{"formula": "indium(III) oxide", "sg": "Pbcn, #60", "case": "[001]–[010] shear strain: +1.2%", "expt.": "unstrained In2O3 (phase not stated): optical gap 3.7 eV (direct)", "xc": "HSE06@PBE", "theoretical E_gap [eV]": 2.4}
{"formula": "CdSn3O4", "sg": "I4mm, #107", "case": "at a pressure of 6 GPa", "xc": "HSE06+D3", "theoretical E_gap [eV]": 0.6}